DFT results

[GGA-PBEsol] P3Cl14Br [I4/m], -1% uniaxial strain along [110]: average electron effective mass = 0.56 m₀
[r²SCAN] K6Fe2O5 [#8]: average electron effective mass = 0.94 m₀
[SCAN+rVV10] calcium fluoride [#225], +1.5% isotropic strain within the (110) plane: average electron effective mass = 0.56 m₀
[GGA-PBEsol] RbCuCaS2 [#67] (remark: doubtful): average electron effective mass = 0.83 m₀
[AM05] Cs2Te3 [#36], ε = +2% along [100], all other strain components zero: average electron effective mass = 0.45 m₀
[rVV10] C17H10N5O8Te4 [P-1] (remark: doubtful): average electron effective mass = 2.55 m₀
[GGA-PBEsol] CdZn2HgS4 [I-4]: average electron effective mass = 0.11 m₀
[HSE] CsRbAg6Te4 [C2/m]: average electron effective mass = 0.75 m₀
[mTASK] AsNO [#9]: average electron effective mass = 0.76 m₀
[HSE] AlGaN2 [#156], ε = +2.4% along [11-20], all other strain components zero: average electron effective mass = 0.25 m₀
[GGA-PBEsol] CaSnO3 [R-3]: average electron effective mass = 0.37 m₀
[HSE] Li2CaGeSe4 [I-42m]: average electron effective mass = 0.36 m₀